Computed values

HSE06//r2SCAN+rVV10 run on InP(110) + 1.4 F/nm² (adsorbed on the bare surface), simulation cell with a 1.47 nm² cross-section parallel to the surface (remark: r2SCAN+rVV10 missed its lab check on level shifts) finished: shift of the vacuum level from the unmodified surface (against the potential deep in the slab) = 0.42 eV
GGA-PBEsol run on YRh2Ge2 (I4/mmm, no. 139), at the r2SCAN equilibrium geometry finished: ballistic conductance per area (across the (001) plane) = 0.574 ×10¹⁵ S/m², ballistic conductance per area (across the (100) plane) = 0.412 ×10¹⁵ S/m², ballistic conductance per area (across the (110) plane) = 0.401 ×10¹⁵ S/m², ballistic conductance per area (across the (101) plane) = 0.442 ×10¹⁵ S/m², ballistic conductance per area (across the (111) plane) = 0.427 ×10¹⁵ S/m²